DFT results

1. monoclinic GaOs2P in P21: DFT-PBEsol atomic volume 14 Å^3/atom
2. orthorhombic Ge3Si5 in Cmm2, P = 4 GPa: CHGNet 0.3.0 (machine-learned potential) atomic volume 21 Å^3/atom
3. In2GaAlO6 in P-6m2: PW91 harmonic average of the effective mass of holes over crystal directions 1.818 m0
4. hexagonal Co3Ge2SiTi3 in P-6: SevenNet-0 (machine-learned potential) (remark: without LO-TO splitting) highest-frequency Γ mode without LO–TO splitting 354 cm⁻¹
5. orthorhombic niobium pentoxide in Pmmn: PBE0 calculated band gap 4.5 eV [measured: Nb2O5 (phase not stated): band gap 3.4 eV (approximate)]
6. MgSc in Pm-3m, on the lattice of MgAg: DFT-r2SCAN DOS within ~0.2 eV of EF 1.011 states/eV per atom, average electron speed at the Fermi level 3.595 10⁵ m/s
7. orthorhombic Cl3CsCu2 in Cmcm: GLLB-SC CBM effective mass 0.49 m0
8. hexagonal lanthanum oxide in P6/mmm, (0001) plane strained biaxially by +2%, remaining dimensions unchanged: HSE06@PBE calculated minimum direct band gap 3.524 eV [measured: La2O3 (C-form, Ia-3): optical gap 5.6 eV (film, onset of strong absorption, UV absorption edge)]
9. cubic BaO6SrZr2 in Fm-3m: DFT-PBEsol atomic volume 14 Å^3/atom
10. tetragonal chromium nitride in I4/mmm: DFT-PBEsol DOS within ~0.4 eV of EF 0.797 states/eV per atom, maximum local spin moment 2.132 Bohr magnetons [measured: CrN (orthorhombic, Pnma): ordered moment 2.4 μB (for Cr)]
11. trigonal BePbSSe in P3m1: PET-OMAD-S (machine-learned potential) (remark: without LO-TO splitting) highest-frequency Γ mode without LO–TO splitting 456 cm⁻¹
12. monoclinic AsFeOsSb3 in Pm, -1.5% [010] uniaxial strain: DFT-PBE calculated band gap 0.0 eV